CaMnFeAs2 (I-4m2) by SevenNet-l3i5 (machine-learned potential) (remark: doubtful: it relaxed to a cell whose proportions differ from the given one's by over 8%) → lowest optical phonon frequency at Γ (imaginary shown as negative) 110.7 cm-1
Bi₂Sb₂SeTe₅ (C2/m, monoclinic) by PET-MAD-S 1.6+D3(BJ) (machine-learned potential) → lowest optical phonon frequency at Γ (imaginary shown as negative) 38.03 cm-1